Simulation summary

LDA gives a neutral Sc_i center in ScCu6O8 (scandium copper oxide) (Fm-3m) (simulation box of 30 atoms) a density of states within about 0.4 eV of the Fermi level of 0.425 states/eV per atom.
GGA-PBEsol gives intermetallic Co2Cu3NiAl6 (Pm) a calculated band gap of 0.00 eV.
LAK predicts that Ru3Pt5Al8 (Pm-3m) (remark: doubtful) has a reflectance at 589 nm of 45.56 %, a refractive index at 589 nm of 2.554 and an extinction coefficient at 589 nm of 2.477.
TPSSh gives a neutral W_Se center in MoW3S6Se2 (P-6m2) (simulation box of 36 atoms) (remark: doubtful: the run may have ended in a false, metastable or unconverged electronic or spin state) a calculated gap between filled and empty levels of 0.000 eV, a net spin moment of the cell of 0.500 μB and a largest spin moment on one atom of 0.171 μB.